{"compound": "Y4AsP2Se", "space_group": "P2/m", "system": "+1.5% equibiaxial strain in (001), other strain components zero", "method": "HSE06", "calculated electronic band gap [eV]": 0.0}
{"compound": "Zn4SSe2Te", "space_group": "I-42m", "system": "[001] axis strained uniaxially by -1%", "method": "r2SCAN", "static dielectric constant κ": 10}